one O2 molecule on free-standing monolayer 1H-MoS2 with one Mo vacancy
functional: rev-vdW-DF2 on r2SCAN+rVV10 geometries
remark: r2SCAN+rVV10 missed its lab check on the few such cases measured; one such state, which may not be the lowest
energy relative to the free gas, dissociated and chemisorbed: -1.42 eV

one CO molecule on free-standing graphene with a six-atom pore (one ring)
functional: r2SCAN+rVV10
remark: r2SCAN+rVV10 missed its lab check on the few such cases measured; one such state, which may not be the lowest
energy relative to the free gas, dissociated and chemisorbed: -4.29 eV

one Ne atom on free-standing monolayer 1H-MoS2 with two neighbouring S vacancies in the upper face
functional: rev-vdW-DF2 on r2SCAN+rVV10 geometries
remark: r2SCAN+rVV10 missed its lab check on the few such cases measured; bonds of the sheet break open; new bonds form within the sheet; partly strain, at r2SCAN+rVV10's lattice constant
permeation TS energy (gas-phase reference): 7.22 eV
activation energy E_a for passing through the sheet, starting from the upper-side physisorption well: 7.27 eV

one Ne atom on free-standing graphene with a divacancy whose 4 rim atoms each carry one H
functional: r2SCAN+rVV10
remark: r2SCAN+rVV10 missed its lab check on the few such cases measured
permeation TS energy (gas-phase reference): 3.25 eV
physisorption energy (negative if bound): -0.072 eV
energy barrier E_b for crossing the membrane from the physisorption well: 3.32 eV

one Ne atom on free-standing monolayer 1H-WSe2 with one Se vacancy in the upper face
functional: RPBE-D3(0) on r2SCAN+rVV10 geometries
remark: r2SCAN+rVV10 missed its lab check on the few such cases measured; new bonds form within the sheet
adsorption energy in the well inside the pore (vs. free gas, negative if bound): 2.99 eV